crystal; symmetry; functional; volume [Å³ per atom]
InMo2N3; R-3m; DFT (r2SCAN); 11.7
CaMn2Si2; I4/mmm; DFT (r2SCAN); 17.6